Calculated properties

BaFe<sub>2</sub>N<sub>2</sub> (Cmmm, no. 65) by r2SCAN meta-GGA → density 5.47 g/cm³, energy above competing phases 457 meV/atom, cohesive energy 4.24 eV/atom
Hf7ZrO16 (P1) by r2SCAN+rVV10 → density 9.98 g/cm³, energy above competing phases 14 meV/atom, cohesive energy 7.94 eV/atom